Calculated properties

r2SCAN predicts that $\mathrm{Zn_{Ga}}$ in ordered Ga$_{0.25}$Al$_{0.75}$P (space group P-43m) (an ordered alloy) (remark: this charge state isn't settled) has a distance from the Zn atom to its nearest neighbour, P (charge 0) of 2.33 Å and a displacement of the Zn atom from the lattice site (charge 0) of 0.15 Å.